First-principles data

Q: What does DFT (r2SCAN) give for Rh3VZn2 [P4/mmm, #123]?
A: The formation energy is -0.49 eV atom⁻¹.